Computed values

Sc₄HO₃ in Pm3̄m, (211) slab
functional: r²SCAN
surface energy: 1.20 J/m2

Mg₄VO₅ (magnesium vanadium oxide) in R3̄m, temperature: 300
functional: Boltzmann equation in PET-OMat, on a structure that the potential relaxed and DFT didn't
mode-averaged relative phonon linewidth ⟨Γ/ω⟩ (MLFF + BTE, 300 K): 0.96 %
relative coherence contribution to the lattice thermal conductivity at 300 K (BTE, machine-learned potential): 3.38 %
four-phonon scattering fraction for heat-carrying phonons at 300 K (BTE, MLIP): 11.6 %
κ-weighted median phonon MFP (MLIP, BTE, 300 K): 15.8 nm

LiCu₃ intermetallic in Pm3̄m, (111) slab
functional: r²SCAN
surface energy: 1.21 J/m2

Rb₂LiFeF₆ (rubidium lithium iron fluoride) in Fm3̄m
functional: r²SCAN
mass density: 4.20 g/cm³
E_compound − E_competing phases: -5 meV atom⁻¹
atomization energy per atom: 4.26 eV/atom